Simulation summary

When Nb₂Ni₂Si₃ [Cmcm] is calculated with DFT (r2SCAN), the density is 6.78 g/cm³, the energy above competing phases is 156 meV/atom, the cohesive energy is 5.69 eV/atom and the states at Fermi level is 0.56 per eV per atom.
We ran r²SCAN+rVV10 on Ba₂ZnAs₂ (010) (Ibam) with a cadmium telluride (110) (F4̄3m) overlayer and found that its work of separation is 0.466 J/m², its shortest distance across is 2.78 Å and its interface dipole is 1.74 eV.